Calculated properties

- dried amorphous SiO2, with strained, exposed Si and 1.4 free OH per nm², (dimethylamino)trimethylsilane adsorbed, 1.45 nm² cell: optB88-vdW//r²SCAN+rVV10 (remark: not checked against measurements; one patch of a glass that a learned potential made; the slab has a lower form) non-dissociative adsorption energy (negative if bound) -1.95 eV
- bare W(110), bis(ethylbenzene)molybdenum adsorbed on a full inhibitor layer of acetic acid (bound by AcOH → C2H3O2* + ½ H2; 7.4 per nm²), less one molecule per cell,, 1.48 nm² cell: rev-vdW-DF2//r²SCAN+rVV10 (remark: not checked against measurements) non-dissociative adsorption energy (negative if bound) -0.52 eV